Calculated properties

## SrMg3SnN4 (Cm)
GGA-PBEsol results
electron band mass: 0.17 m₀

## In3Ga2AlSb6 (Pmm2), Sn on the Sb site (site 5 of 6), 1 in 12
r²SCAN results
lattice parameter a: 4.488 Å
lattice constant b: 4.440 Å
c-axis length: 19.30 Å
⟨d⟩ from the doped site to its 4 NNs: 2.743 Å
ΔV/V (per-atom volumes): 0.045 %

## SrCa2Au3 (P4/mmm), (101) surface plane, 10.3 Å film
HSE06 results
density of states within about 0.2 eV of the Fermi energy: 0.529 states/eV per atom

## PdSe2 (Pa-3)
vdW-DF3-opt2 results
density of states within about 0.4 eV of the Fermi energy: 0.583 states/eV per atom

## LiSrBi (Pnma), (100) surface plane, 8.1 Å film
r2SCAN+D4 results
ionization potential (IP): 3.8 eV

## RbTlI2 (R-3m), (10-10) surface plane, 5.8 Å film
N12-SX results
remark: doubtful: a label or description may not fit the structure that was computed
ionization potential (IP): 5.7 eV

## Ba3Pd2Ge4 (C2/m), (110) surface plane, 7.9 Å film
r²SCAN results
WF: 3.0 eV

## Hf2Ti2N3 (C2/m), (001) surface plane, 10.1 Å film
optB88-vdW results
density of states within about 0.2 eV of the Fermi energy: 0.589 states/eV per atom